Simulation summary

We ran r²SCAN on SrPt$_{2}$Ge$_{2}$ in I4/mmm and found that its solar absorption efficiency of a flat surface is 40 %, its quasi-static Q$_{LSPR}$ (−ε$_{1}$/ε$_{2}$) at 532 nm is 0.27, its power reflection coefficient at 532 nm is 43 %, its visible light transmittance of a film 10 nm thick is 45 % and its difference in %R between polarizations (λ = 532 nm) is 4 points. We ran r²SCAN on TaSeS$_{2}$ in P2$_{1}$/m and found that its solar absorption efficiency of a flat surface is 56 %, its quasi-static Q$_{LSPR}$ (−ε$_{1}$/ε$_{2}$) at 633 nm is 0.00, its power reflection coefficient at 633 nm is 43 % and its visible light transmittance of a film 10 nm thick is 57 %. When ThSi2-type BaGe2 in I41/amd is calculated with r2SCAN+rVV10, the solar absorption efficiency of a flat surface is 50 %, the quasi-static Q$_{LSPR}$ (−ε$_{1}$/ε$_{2}$) at 1064 nm is 0.00, the power reflection coefficient at 1064 nm is 61 %, the visible light transmittance of a film 10 nm thick is 45 % and the difference in %R between polarizations (λ = 1064 nm) is 10 points. We ran r²SCAN on PdGe in P2$_{1}$3 and found that its solar absorption efficiency of a flat surface is 36 %, its quasi-static Q$_{LSPR}$ (−ε$_{1}$/ε$_{2}$) at 633 nm is 0.01, its power reflection coefficient at 633 nm is 61 %, its visible light transmittance of a film 10 nm thick is 15 %, its difference in %R between polarizations (λ = 633 nm) is 0 points and its imaginary part of the interband dielectric function averaged over 800–2500 nm is 53.2. When B2 TiPt in Pm-3m is calculated with r²SCAN, the solar absorption efficiency of a flat surface is 37 %, the quasi-static Q$_{LSPR}$ (−ε$_{1}$/ε$_{2}$) at 633 nm is 0.58, the power reflection coefficient at 633 nm is 48 % and the visible light transmittance of a film 10 nm thick is 54 %. We ran r²SCAN on MgGa$_{3}$ in I4/mmm and found that its solar absorption efficiency of a flat surface is 12 %, its quasi-static Q$_{LSPR}$ (−ε$_{1}$/ε$_{2}$) at 250 nm is 4.50, its power reflection coefficient at 250 nm is 87 %, its visible light transmittance of a film 10 nm thick is 10 % and its difference in %R between polarizations (λ = 250 nm) is 0 points. When Hf$_{4}$CuP in P4/mcc is calculated with r2SCAN+rVV10, the solar absorption efficiency of a flat surface is 40 %, the quasi-static Q$_{LSPR}$ (−ε$_{1}$/ε$_{2}$) at 1064 nm is 0.34, the power reflection coefficient at 1064 nm is 68 %, the visible light transmittance of a film 10 nm thick is 24 % and the difference in %R between polarizations (λ = 1064 nm) is 13 points. We ran r²SCAN on Cr5B3 in I4/mcm and found that its solar absorption efficiency of a flat surface is 37 %, its quasi-static Q$_{LSPR}$ (−ε$_{1}$/ε$_{2}$) at 633 nm is 0.00, its power reflection coefficient at 633 nm is 52 %, its visible light transmittance of a film 10 nm thick is 22 %, its difference in %R between polarizations (λ = 633 nm) is 1 points and its intermediate-to-maximum principal plasma frequency ratio is 0.90. We ran r2SCAN+rVV10 on BaBiSb$_{2}$ in P4/mmm and found that its solar absorption efficiency of a flat surface is 23 %, its quasi-static Q$_{LSPR}$ (−ε$_{1}$/ε$_{2}$) at 532 nm is 1.14, its power reflection coefficient at 532 nm is 71 %, its visible light transmittance of a film 10 nm thick is 31 % and its difference in %R between polarizations (λ = 532 nm) is 0 points. We ran r²SCAN on PtAsS in P213 and found that its solar absorption efficiency of a flat surface is 54 % and its visible light transmittance of a film 200 nm thick is 0.0 %. We ran r²SCAN on LiMgCdIn in I4/mmm and found that its solar absorption efficiency of a flat surface is 15 %, its quasi-static Q$_{LSPR}$ (−ε$_{1}$/ε$_{2}$) at 250 nm is 2.53, its power reflection coefficient at 250 nm is 75 % and its visible light transmittance of a film 10 nm thick is 26 %. We ran r2SCAN+rVV10 on SbTe in Fm-3m and found that its solar absorption efficiency of a flat surface is 7 % and its quasi-static Q$_{LSPR}$ (−ε$_{1}$/ε$_{2}$) at 800 nm is 7.71.